First-principles data

calcium bismuth bromide (Ca$_{2}$BiBr) [P$\bar{6}$m2, #187] by PET-OMat-S (machine-learned potential) => G$_{H}$ 4.69 GPa, Young's modulus (Voigt–Reuss–Hill average) 13.18 GPa, Poisson's ratio from the Hill-averaged bulk and shear moduli 0.405
Hf2ZrSe6, sheet, +3% biaxial strain in its plane by PBE0@PBE => ionization potential (IP) 6.5 eV
potassium rubidium bismuth chloride (K$_{2}$RbBiCl$_{6}$) [Fm$\bar{3}$m, #225] by DFT (r2SCAN) => ΔE$_{f}$ -1.7 eV/atom
GeTe3S [Cm] by hybrid DFT (HSE06) => calculated E$_{g}$ 0.0 eV